Simulation summary

Compound; System; Method; Remark; Result
additional Ar atom in a-TiSi; one supercell, highest-energy transition state of the easiest percolating path, with Ti atoms at 2.28, 2.30 and 2.79 Å, ZPE not included; RPBE on rescaled r²SCAN geometries; "not checked against measurements; for H in metallic glasses such barriers are mostly above the measured ones; a learned potential made the glass"; activation energy of permeation per atom, from Ar gas 7.35 eV
additional C atom in a-Ru₃₇Ta₃₇N₂₆; in one cell, at the highest saddle of the easiest endless path, with nearby atoms Ru 1.86, Ru 1.87, Ta 2.10, Ru 2.18 Å away, without zero-point energy; RPBE on rescaled r²SCAN geometries; "not checked against measurements; an unconverged hop may be higher; for H in metallic glasses such barriers are mostly above the measured ones; a learned potential made the glass"; "activation energy of permeation per atom, from diamond 1.77 eV; diffusion energy barrier 2.08 eV"
additional C atom in a-W₄N; in one cell, at the highest saddle of the easiest endless path, with nearby atoms W 1.94, W 1.96, W 2.22, W 2.28, W 2.30 Å away, without zero-point energy; PBEsol on rescaled r²SCAN geometries; "not checked against measurements; a cell of the glass isn't fully settled; the settled glass's own saddles weren't calculated, which makes the barrier unsure; for H in metallic glasses such barriers are mostly above the measured ones; a learned potential made the glass"; activation energy of permeation per atom, from diamond 1.84 eV
an extra O atom in amorphous W2N; in one cell, at the highest saddle of the easiest endless path, with nearby atoms W 1.96, W 2.03, W 2.05 Å away, without zero-point energy; r²SCAN; "not checked against measurements; a cell of the glass isn't fully settled; the settled glass's own saddles weren't calculated, which makes the barrier unsure; one hop may have a higher saddle; for H in metallic glasses such barriers are mostly above the measured ones; a learned potential made the glass"; per-atom permeation barrier with respect to gaseous triplet O₂ -0.92 eV
additional Ar atom in a-TaN; mean of the supercells, without zero-point correction; r²SCAN; "not checked against measurements; a saddle's energy may be too low, if the glass itself settled; leaves out a cell with no converged saddle; for H in metallic glasses such barriers are mostly above the measured ones; a learned potential made the glass"; "activation energy of permeation per atom, from Ar gas 8.68 eV; diffusion energy barrier 5.34 eV"
additional O atom in a-ZrB₂; one cell, migration-limiting saddle on the easiest endless route, neighbours B 1.43 Å, Zr 2.06 Å, Zr 2.08 Å, zero-point energy not included; r²SCAN; "not checked against measurements; for H in metallic glasses such barriers are mostly above the measured ones; a learned potential made the glass"; "per-atom permeation barrier with respect to gaseous triplet O₂ -1.70 eV; diffusion energy barrier 2.71 eV"
additional C atom in a-Ta₅₀Si₂₀N₃₀; mean of the supercells, without zero-point correction; PBEsol on rescaled r²SCAN geometries; "not checked against measurements; a cell of the glass isn't fully settled; the settled glass's own saddles weren't calculated, which makes the barrier unsure; for H in metallic glasses such barriers are mostly above the measured ones; a learned potential made the glass"; activation energy of permeation per atom, from diamond 2.09 eV